Computed values

With DFT (PBE), we obtain for a (11-20)-oriented CaFCl surface (No. 194) (3.9 Å film) a conduction band minimum below the vacuum level of 2.64 eV. With DFT (PBE), we obtain for a (11-20)-oriented Nb2CN surface (No. 166) (6.3 Å film) a mean nearest-neighbour distance of 2.097 Å, a film thickness measured between the outermost atomic centers of 4.767 Å and a closest atom–atom distance of 2.051 Å. With DFT (PBEsol), we obtain for ordered ZnTe0.5Se0.5 (No. 8) a volume per atom of 25.0 A^3/atom. Calculations on the (100) surface of Hf4CN2 (I-4m2) (4.5 Å film) with DFT (PBEsol) yield a workfunction of 3.08 eV.